Calculated properties

When a single Nb-for-Ir substitution 2.3 Å under the mixed Al–Ir termination of IrAl(110) is calculated with rev-vdW-DF2, the Δz of Nb from the topmost clean-surface atoms (positive outward) is -1.84 Å, the off-site displacement of Nb is 0.50 Å, the shortest Nb–Ir distance is 2.52 Å, the shortest Nb–Al distance is 2.78 Å, the Bader effective charge of Nb is 0.94 e and the largest atomic displacement in the host lattice is 0.48 Å.